non-crystalline SiO2 carrying 4.1 OH per nm² of surface, C atom (in C2F3O2; bonded to 2 O and C) of the adsorbed product of the step OH* + CF3COOH → O2CCF3* + H2O, coverage 0.69 per nm² / r2SCAN ΔSCF on r2SCAN+rVV10 geometries (remark: not checked against measurements; one small patch, and a learned potential made the glass; the surface is metastable, as it has a lower form; the product may have lower forms) / ΔBE_initial-state(C 1s) vs. C bonded to 2 O and C in CF3COOH(g) 0.61 eV
gas-phase reaction Cu(nacnac)(SMe2) → Cu(nacnac) + Me2S, nacnac: N,N'-dimethyl-2,4-pentanediiminato / ωB97M-V//PBE0-D3(BJ) (remark: this method missed its lab check) / BDE at 298 K 89.9 kJ/mol / G(products) − G(reactants) at 298 K and 1 bar 45 kJ/mol / G(products) − G(reactants) at 500 K and 1 bar 11 kJ/mol / G(products) − G(reactants) at 700 K and 1 bar -21 kJ/mol
gaseous Ir(MeCp)(C4H6), C4H6: butadiene / ωB97M-V//PBE0-D3(BJ) / spin multiplicity of the lowest-energy spin state 1
Cl on O's site in amorphous In-Ga-Zn oxide (In:Ga:Zn = 3:1:1), at an O site originally bonded to Ga at 1.87 Å, In at 2.18 Å, In at 2.25 Å, In at 2.30 Å / HSE06 (relaxed in HSE06) (remark: a learned potential made the glass; not checked against measurements; one site in one model) / reaction energy for filling the oxygen vacancy with ½Cl2 (charge state 0 → +1, Fermi level at the CBM, negative if favorable) -1.09 eV / reaction energy for filling the oxygen vacancy with ½Cl2 (charge state +2 → +1, Fermi level at the CBM, negative if favorable) -1.36 eV
monoclinic (P21/c) Hf0.5Zr0.5O2 with Ga on 12.5% of the cation sites and compensating vacancies on 3.12% of the O sites, clamped to the polar phase's (001) plane at +2% biaxial strain, in its own lowest orientation, one quasi-random Hf14Zr14Ga4O62 cell / DFT-LDA (remark: not checked against measurements) / mean static k value at fixed strain 17.9 / εr,⊥ (static, clamped), long axis and twofold axis in the film's plane 19.9 / ε∞ (mean) 4.98 / smallest principal component of the clamped static dielectric tensor 15.9 / intermediate principal static κ at fixed strain 17.9 / ε_max^S (static, largest principal value) 19.9
tetragonal Mo2N (dimolybdenum nitride) (I41/amd, No. 141), unsupported (101) film with a thickness of 0.75 nm, made, 12 atomic layers, both faces Mo-terminated and cut 0.94 Å above the next Mo/N layer, 300 K, current along [1-1-1] / PBEsol + non-self-consistent spin-orbit coupling on rescaled r2SCAN geometries (remark: not checked against measurements) / ballistic conductance divided by width (Gb/W) 5.31 G₀/nm / ballistic conductance per unit cross-sectional area 0.552 ×10¹⁵ S/m² / ballistic conductance per unit area relative to bulk 0.608 / σ/σ_bulk in the constant relaxation time approximation with τ = τ_bulk 0.360
the reaction Ru(CH2CHCH2)2(cod)(g) + 14 O2(g) → Ru(s) + 14 CO2(g) + 11 H2(g), cod: 1,5-cyclooctadiene / ωB97M(2) with measured sublimation enthalpies (remark: the same calculation in ωB97M-V missed its lab check) / heat of reaction at 298 K (ΔH) -57.80 eV
electron-impact ion-pair formation from gas-phase Ga(SiH3) giving Ga⁺ + SiH3⁻ / r2SCAN-D4//ωB97X-D3(BJ) (remark: not checked against measurements) / minimum energy thermochemically required for the reaction at 0 K 7.03 eV
Ti5Si3 (P63/mcm), Pt migration by the vacancy mechanism, on Ti's site, paired with a vacancy of Ti / PBEsol on r2SCAN geometries (remark: not checked against measurements; a lower electronic state may exist; activation energies built on it missed their lab check) / migration barrier Em (∥ [001]) 2.84 eV / upper-bound activation energy for migration in three dimensions 3.10 eV / E_saddle,max (solute hops) − E_min (solute–vacancy pair) 2.42 eV
a-InGaZnO (In:Ga:Zn = 2:3:1) with one O atom replaced by N, at an O site originally bonded to Ga at 1.88 Å, Ga at 2.02 Å, Zn at 2.12 Å, In at 2.22 Å / DD-PBE0 (remark: a learned potential made the glass; not checked against measurements, and a related check on crystals missed; one site in one model) / E_CBM - E(−1/+1) 1.77 eV / E(−1/+1) - E_VBM 1.98 eV
aluminum substituted for silicon at the (114)[1-10] symmetrical tilt grain boundary in C11b-structured WSi2, substituting for Si 2.6 Å from the boundary plane, one solute atom per 0.82 nm² / r²SCAN (remark: not checked against measurements) / solute binding energy relative to a substitutional site in bulk WSi2, negative if bound -0.02 eV
benzotriazole adsorbed on Si(111), with one H on each top Si atom, coverage 0.87 per nm², intact / ωB97M-V//r2SCAN+rVV10 (remark: not checked against measurements) / energy of adsorption, negative when adsorption is favorable -0.51 eV
the 180° domain wall on (21-30) in wurtzite BN, an IDB* with a kink every 2½ cells, whose step moves those kinks, at -2% biaxial strain across the polar axis / LDA on r2SCAN+rVV10 geometries (remark: not checked against measurements) / γDW 1076.0 mJ/m² / Peierls energy barrier for one-step translation of the whole domain wall 682.5 mJ/m²
near-interfacial V_O defect with one S atom added, a-Al2O3 on a-InGaZnO4, 0.6 Å into the amorphous Al2O3 from interface 1 / TASK (remark: one site in one model; a metastable level in HSE06; includes a wider rearrangement of the stack; the same calculation in HSE06 missed its lab check) / thermodynamic transition level ε(+2/+1) relative to the valence band maximum of amorphous InGaZnO4 1.42 eV / thermodynamic transition level ε(+1/0) relative to the valence band maximum of amorphous InGaZnO4 0.48 eV
non-crystalline Al2O3 with 7.2 surface OH groups per square nanometer, reaction O-H* + MoCl5 → O-MoCl4* + HCl at a full inhibitor layer of bis(dimethylamino)dimethylsilane (bound by SiMe2(NMe2)2 + H* → SiC4H12N* + C2H7N; 1.8 per nm²), less one molecule per cell,, 1.11 nm² cell / r2SCAN+rVV10 (remark: one patch of a glass that a learned potential made; the slab has a lower form) / q_Bader of the reacting O atom at the transition state -1.21 e / q_Bader of the reacting H atom at the transition state 0.51 e / q_Bader of the reacting Mo atom at the transition state 2.21 e / q_Bader of the reacting Cl atom at the transition state -0.57 e
cubic SrTiO3 (Pm-3m), Si on Sr's site / HSE (remark: the perfect host is probably unstable at 0 K; a further charge may be stable) / q_max (stable charge states) 2 e / lowest stable charge state 0.00 e
amorphous In3GaZn2O8 capped with amorphous Al2O3, Zn atom (bonded to 4 O at 1.93 to 2.03 Å; 2.4 Å from the defect's centre; 1.9 Å into the amorphous In3GaZn2O8 from the interface) at an O vacancy with added 2 H (charge +4; 2.0 Å into the amorphous In3GaZn2O8 from the interface) in a stack / HSE06 ΔSCF (remark: atoms' shifts narrowly missed their lab check; one small model of the interface; includes a wider rearrangement of the stack; the passivant doesn't stay bonded at the defect) / Zn 2p CLS vs. the same atom with the defect absent 1.24 eV
amorphous In-Ga-Zn-O (In:Ga:Zn = 1:3:2), O atom (bonded to 1 In, 1 Ga and 1 Zn; 2.78 Å from the defect) at an O vacancy holding one H (charge +1; as H on metal; the missing O was bonded to 2 Ga and 1 Zn; nearest metals Ga at 1.7 Å, Zn at 1.9 Å, Ga at 2.1 Å, Ga at 2.9 Å and In at 3.5 Å) / HSE06 on r2SCAN geometries (remark: such values missed their lab check; a learned potential made the glass) / ¹⁷O C_Q 4.77 MHz
gas-phase reaction HfCl4 + B(OH)(OSiH3)2 → Hf(OB(OSiH3)2)Cl3 + HCl, second reactant: a molecular model of boron's hydroxyl; surface modeled: silica / ωB97M-V//ωB97X-D3(BJ) (remark: not checked against measurements) / reaction Gibbs energy ΔrG at 100 °C and 1 bar 12.6 kJ/mol / reaction Gibbs energy ΔrG at 200 °C and 1 bar 15.1 kJ/mol / reaction Gibbs energy ΔrG at 300 °C and 1 bar 17.6 kJ/mol / reaction Gibbs energy ΔrG at 400 °C and 1 bar 20.2 kJ/mol
gas-phase ion-pair formation e⁻ + SiF(OMe)3 → SiF(OMe)2⁺ + OCH3⁻ + e⁻ / ωB97M-V//ωB97X-D3(BJ) (remark: not checked against measurements) / minimum energy thermochemically required for the reaction at 0 K 10.65 eV
gas-phase dissociation GeH2(tBu)⁻ → GeH2 + tBu⁻ / ωB97M-V//ωB97X-D3(BJ) (remark: not checked against measurements) / E_diss at 0 K 3.45 eV
Ir(acac)3 adsorbed on Al/Ir-terminated IrAl(110), acac: acetylacetonate / detailed balance with unit sticking on optB88-vdW//rev-vdW-DF2 (remark: the same calculation in rev-vdW-DF2 missed its lab check on binding energies) / log10 k_des (s⁻¹) at 200 °C 6.4 / log10 k_des (s⁻¹) at 300 °C 9.0 / log10 k_des (s⁻¹) at 400 °C 10.9
a 5-layer stack of WSe2 in AbA CaC AbA CaC AbA stacking, sites lettered from the bottom, anions in capitals / optB86b-vdW (remark: not checked against measurements) / change in average atomic-site electrostatic potential from layer 1 to layer 2 (numbered from the bottom up) 57.2 mV / change in average atomic-site electrostatic potential from layer 2 to layer 3 (numbered from the bottom up) -47.5 mV / change in average atomic-site electrostatic potential from layer 3 to layer 4 (numbered from the bottom up) 47.5 mV / change in average atomic-site electrostatic potential from layer 4 to layer 5 (numbered from the bottom up) -57.2 mV
TiAlN2 (I41/amd), interstitial Li, an ordered alloy / r²SCAN / net Bader charge of lithium 0.78 e / atomic magnetic moment of lithium 0.0 μB / relaxation volume 8.8 Å^3 / nearest Li–N separation 1.78 Å / nearest Li–Ti separation 2.04 Å / nearest Li–Al separation 2.06 Å
monoclinic hafnia, point defect N_i, net spin 0 μB at charge +1 and 1 μB at charge 0, in a metastable form at charge +1 / HSE (remark: a lower electronic state was found; one vibration describes it poorly; from an extrapolated curve; such barriers missed their lab check, and real ones can be far lower) / classical electron capture barrier at charge +1 from the configuration coordinate diagram 0.24 eV
an adatom of Ti on free-standing monolayer 1T-HfS2 / r2SCAN+rVV10 with spin–orbit coupling (remark: such values missed their lab check) / E(+1/+2) - E_VBM 0.42 eV / E_CBM - E(+1/+2) 1.15 eV / (+2/+1) transition level referenced to vacuum -6.22 eV / E(0/+1) - E_VBM 1.22 eV / donor ionization energy (0/+1) 0.34 eV / (+1/0) transition level referenced to vacuum -5.42 eV
a-InGaZnO4 obtained at a quenching rate of 3 K ps⁻¹, Zn atom (bonded to 4 O; 2.42 Å from the defect) at interstitial H (charge +1; as a hydroxyl; nearest metals Zn at 2.4 Å, Zn at 2.5 Å, In at 2.6 Å, In at 2.8 Å and Ga at 3.3 Å) / LAK on r2SCAN geometries (remark: such values missed their lab check; a learned potential made the glass) / electric quadrupole interaction constant C_Q(⁶⁷Zn) 22.9 MHz
freestanding (011)-oriented ZrO2 thin film 8 cation layers thick, cut from the ferroelectric orthorhombic Pca2_1 phase, polar axis c, with 3 H2O taken up on each face and 1 × (H⁺ taken off on the positive face and H⁺ added on the negative face) per 38 Å² cell / r2SCAN+rVV10 (remark: not checked against measurements; some molecules are loosely bound and turn easily; sensitive to the arrangement of H; the k-mesh can miss a band edge) / ionization potential (IP) on the positive-polarization side 6.48 eV / IE of the P⁻ face 6.70 eV / electron affinity (positive polarization face) 2.03 eV / electron affinity (EA) on the face with negative polarisation charge 2.24 eV / computed bandgap (counting any surface states) 4.45 eV
5-layer stack of MoS2 in AbA BcB CaC AcA CbC stacking, sites lettered from the bottom, anions in capitals / r2SCAN+rVV10 (remark: not checked against measurements) / binding energy per pair of adjacent layers 22.19 meV Å⁻² / out-of-plane potential difference (top minus bottom, in vacuum) -167.8 mV / out-of-plane 2D polarization (positive upward) -1.486 pC/m
gaseous MoCp(allyl), name: (allyl)(cyclopentadienyl)molybdenum / B2GP-PLYP-D3(BJ)//ωB97X-D3(BJ) (remark: a ground state's spin is unsure) / singlet–triplet electronic energy gap (ES − ET) -0.10 eV
gas-phase ion-pair formation e⁻ + GeMeBr → GeBr⁺ + CH3⁻ + e⁻ / B2GP-PLYP-D3(BJ)//ωB97X-D3(BJ) (remark: not checked against measurements) / minimum energy thermochemically required for the reaction at 0 K 9.94 eV
Na atom dissolved interstitially in amorphous Ti42Si8N50, relaxed from the largest voids, mean over sites / r²SCAN (remark: a learned potential made the glass) / electrons lost by Na at its resting site (Bader analysis) 0.83 e / QTAIM atomic volume of Na at the equilibrium position 7.6 Å^3 / magnetic moment of Na at rest 0.0 μB / equilibrium distance between Na and the closest atom 2.32 Å